Formula & Symmetry & Case & Method & Remark & Result \\
\hline
a-GaZnO (Ga:Zn = 1:2) & - & O atom (bonded to 1 Ga and 2 Zn; 3.50 Å from the defect) at interstitial H (charge -1; as H on metal; nearest metals Ga at 1.6 Å, Ga at 2.4 Å, Zn at 3.0 Å, Zn at 3.2 Å and Zn at 3.3 Å) & LAK on r²SCAN geometries & such values missed their lab check; a learned potential made the glass; usually not the lowest form at this charge; includes a lasting rearrangement of the glass; the sign means little, as η is near 1 & quadrupole coupling C_Q of ¹⁷O -3.99 MHz \\
rutile germanium(IV) oxide & P4$_2$/mnm & Tc-for-Ge substitution, net spin 1 μB at charge +2 and 2 μB at charge +1 & HSE06 & such barriers missed their lab check, and real ones can be far lower & Marcus capture barrier (electron capture at charge +2) 1.86 eV; classical capture barrier from the configuration-coordinate curves (hole capture at charge +1) 0.01 eV; Marcus capture barrier (hole capture at charge +1) 0.01 eV \\
gaseous GeMeF & - & name: fluoro(methyl)germanium & G0W0@ωB97X-D3(BJ)//ωB97X-D3(BJ) & not checked against measurements & binding energy of occupied level 6 (counted from the highest, with levels of like energy grouped) 22.7 eV; binding energy of occupied level 7 (counted from the highest, with levels of like energy grouped) 35.3 eV \\
wurtzite aluminium nitride & P6$_3$mc & Co-for-Al substitution, charge 0, spin 2, about Cs symmetry, nucleus: Co with 4 N at 1.93 to 1.96 Å, part of the defect and with the most spin & DD-PBE0 on HSE06 geometries & transition-metal guests' couplings missed their lab check; the orbital term is left out, and may be large & isotropic ⁵⁹Co hyperfine coupling a -129 MHz; axial ⁵⁹Co hyperfine coupling b (A∥ = a + 2b) 44.1 MHz \\